Calculated properties

DFT (PBEsol) predicts that Li1 Mg2 Sc2 (I4/mmm) (under biaxial strain of +2% in the (100) plane) has a volume of 22.1 Å³ per atom.
B3PW91 gives Bi1 F1 S1 (P4/nmm) a volume of 18.0 Å³ per atom.